Computed values

Calculations on the reaction In-O-H* + GaMe3 → In-O-GaMe2* + CH4 (next cycle's ligand exchange; following O-H* + InMe3 → O-InMe2* + CH4 and then O-InMe2* + H2O → O-InMe(OH)* + CH4 and then O-InMe(OH)* + H2O → O-In(OH)2* + CH4; the grafted In is bonded to one O and one OH of the surface) on α-cristobalite SiO2(101) with 4.9 single silanols per nm² (1.63 nm² cell) with HSE06-D3(BJ)//r2SCAN+rVV10 (remark: r2SCAN+rVV10 missed its lab check on barriers; a barrierless path may exist; a higher saddle may lie on the way; the saddle covers only a later part of the step; the saddle covers only part of the step; the starting surface has a lower form) yield a reverse barrier (from the adsorbed products) of 1.11 eV.
Calculations on a dangling bond of Si3≡Si• type near the Si(001)/Al₂O₃ interface (0.5 Å into the Si from interface 2, the lower (001) face of Si against Al2O3, total charge 0, reaction: Si• + NH3 → Si-NH2 + H) with HSE (remark: one path at one site in one model; the bonds that change differ from those named; the end is hardly a minimum; the products have a lower arrangement; not checked against measurements) yield a reverse barrier of 0.00 eV.
With HSE06-D3(BJ)//r2SCAN+rVV10, we obtain for the etch step (*Ge)(*GeH)GeI2 + HI(g) → (*Ge)GeI3 + *GeH2 (HI breaking the Ge-Ge chain bond; once the site has reacted with 1 HI) on Ge(110), with one H on each top Ge atom (1.36 nm² cell) (remark: r2SCAN+rVV10 missed its lab check on barriers; a higher saddle may lie on the way; a lower path may exist; other bonds change too; the saddle covers only a later part of the step; the saddle covers only part of the step) a reverse barrier of 2.37 eV.
With r2SCAN+rVV10, we obtain for an O vacancy near the a-Al₂O₃/SnO(001) interface (1.7 Å into the amorphous Al2O3 from interface 1, total charge +1, reaction: H in the O vacancy → the vacancy + H on a nearby anion) (remark: one path at one site in one model; the products have a lower arrangement; not checked against measurements) a reverse barrier of 0.37 eV and a reaction energy (final less initial state) of 1.85 eV.
With HISS, we obtain for a near-interface Ga dangling bond backed by three As, Al₂O₃ on In₀.₅Ga₀.₅As(110) (1.2 Å into the In0.5Ga0.5As from interface 1, the upper (110) face of In0.5Ga0.5As against Al2O3, total charge 0, reaction: Ga-H + H2O → Ga-OH + H2) (remark: one path at one site in one model; the products have a lower arrangement; not checked against measurements) a reverse barrier of 0.90 eV and a reaction energy (final less initial state) of -0.01 eV.
Calculations on a regular Si-O bond near the interface of SiO2 on Si(001) (0.7 Å into the amorphous SiO2 from interface 1, total charge 0, reaction: among the atoms of Si-O + HF, a step that breaks F-H and forms Si-F and O-H) with r2SCAN+rVV10 (remark: one path at one site in one model; a more direct path may be much lower; not checked against measurements) yield a reverse barrier of 0.40 eV.
With RPBE//r2SCAN+rVV10, we obtain for the etch step *AsH2 + *AsH → *As + AsH3(g) (AsH3 forming from AsH2 and a neighbouring AsH; once the site has reacted with 3 HBr) on bare In0.5Ga0.5As(110) (1.46 nm² cell) (remark: not checked against measurements; a higher saddle may lie on the way; the alloy is an ordered stand-in; the initial surface may have a lower form; the product's form varies between like surfaces) a reverse barrier (from the adsorbed products) of 0.77 eV.
With HSE, we obtain for a silicon dangling bond backed by two Si and one Ge near the interface of HfO₂/SiO₂ on Si₀.₇₅Ge₀.₂₅(001) biaxially strained to Si (0.4 Å into the Si0.75Ge0.25 from interface 1, the upper (001) face of Si0.75Ge0.25 against SiO2, total charge -1, reaction: Si-H → H in one of that atom's back bonds) (remark: one path at one site in one model; the bonds that change differ from those named; this method missed its lab check) a reverse barrier of 0.33 eV.
Calculations on the etch step *GaF + F2(g) → *GaF-F + F (on 1 As), where F is shared with Ga (F2 splitting its F-F bond; once the site has reacted with 1 F2) on clean GaAs(110) surface (simulation cell of 1.35 nm²) with rev-vdW-DF2//r2SCAN+rVV10 (remark: not checked against measurements; a barrierless path may exist; a higher saddle may lie on the way; a lower path may exist; the molecule first splits at other atoms; the saddle covers only a later part of the step; the saddle covers only part of the step) yield a reverse barrier of 0.03 eV.
Calculations on the etch step (*N)3Si(NH2) + HCl(g) → (*N)3SiCl + NH3(g) (HCl replacing NH2) on Si₃N₄ (amorphous, surface NH₂: 4.3 nm⁻², surface NH: 4.3 nm⁻²) (Si center with Si-N distances of 1.72, 1.75, 1.77 and 1.77 Å before reaction, 1.72 Å bond cleaved, 1.16 nm² simulation cell) with RPBE//r2SCAN+rVV10 (remark: r2SCAN+rVV10 missed its lab check on barriers; a higher saddle may lie on the way; its edge-sharing tetrahedra may be unusually reactive; one patch of a glass that a learned potential made; one site of one small amorphous model; the saddle covers only a later part of the step; the saddle covers only part of the step; the surface is metastable, as it has a lower form) yield a reverse barrier (from the adsorbed products) of 1.71 eV.
Calculations on a Si dangling bond (backed by three Si) near the interface of HfO2 on Si(001) (0.7 Å into the Si from interface 2, the lower (001) face of Si against HfO2, total charge 0, reaction: Si-H + NH3 → Si-NH2 + H2) with RPBE (remark: one path at one site in one model; an end point may not be fully relaxed; more than one step, with one saddle converged; the products have a lower arrangement; not checked against measurements) yield a reverse barrier of 1.05 eV.
With ωB97M-V//r2SCAN+rVV10, we obtain for the ligand transfer F* + HBr → Br* + HF, which hands Br to a top Ca atom (originally bonded to 7 F) on CaF₂(111) (surface area of 1.52 nm² per cell) (remark: r2SCAN+rVV10 missed its lab check on barriers; a barrierless path may exist; a higher saddle may lie on the way; the saddle covers only a later part of the step; the saddle covers only part of the step) a reverse barrier (from the adsorbed products) of 0.38 eV.
Calculations on a Si dangling bond (backed by three O) near the interface of SiO2 on Si0.5Ge0.5(001) strained to Si (3.6 Å into the amorphous SiO2 from interface 2, total charge 0, reaction: Si• + NH3 → Si-NH2 + H) with LC-ωPBE (remark: one path at one site in one model; the bonds that change differ from those named; an end point may not be fully relaxed; more than one step, with one saddle converged; the products have a lower arrangement; not checked against measurements) yield a reverse barrier of 0.38 eV.
Calculations on the reaction OH* + H2S → SH* + H2O (surface group's replacement) on hydroxylated wurtzite ZnO(0001), with 5.6 bridging OH per nm² (1.08 nm² cell) with r2SCAN+rVV10 (remark: not checked against measurements; a barrierless path may exist; a higher saddle may lie on the way; the polar slab has an unscreened field; the product isn't quite the equation's; the saddle covers only a later part of the step; the saddle covers only part of the step) yield a reverse barrier (from the adsorbed products) of 0.37 eV.
With HSE06-D3(BJ)//r2SCAN+rVV10, we obtain for the reaction O-H* + Ga(NMe2)3 → O-Ga(NMe2)2* + HNMe2 (first ligand exchange) on α-Al₂O₃(0001) hydroxylated to 15.3 bridging OH/nm² (in-plane supercell area of 1.37 nm²) (remark: r2SCAN+rVV10 missed its lab check on barriers; a lower path may exist; other bonds change too) a reverse barrier (from the adsorbed products) of 0.64 eV and an overall barrier (largest rise from any state to a later one, desorption included) of 0.69 eV.
With RPBE//r2SCAN+rVV10, we obtain for the reaction Hf(NMe2)4 → Hf(NMe2)3* + NMe2* (dissociative adsorption) on clean Pt(111) (A = 1.07 nm² per surface cell) (remark: r2SCAN+rVV10 missed its lab check on barriers; a higher saddle may lie on the way; crowded by its periodic images; its electronic state is in doubt; the saddle covers only a later part of the step; the saddle covers only part of the step) a reverse barrier of 0.08 eV.